According to ωB97X-D3(BJ), the transition state of the gas-phase reaction HCl + Si(NH2)4 → NH3 + SiCl(NH2)3 (singlet path, step 2 of 2; second reactant: a molecular model of an amino group; surface modeled: silicon nitride) has an absolute value of the imaginary frequency of 103 1/cm and a q_Hirshfeld (first reactant fragment) of -0.30 e. According to ωB97X-D3(BJ), the gas-phase ligand-exchange TS for Co(CH₂CHCH₂)(CO)₃ + SiH₂Cl₂ → CoH(CO)₃ + SiHCl₂CH₂CHCH₂ (singlet-state reaction) has an absolute value of the imaginary frequency of 205 1/cm, a r(Co–Si) for the extra bond linking the two reactants of 2.35 Å, a MBO of the extra Co–Si bond between the two reactants of 0.56 and a q_Hirshfeld (first reactant fragment) of 0.13 e.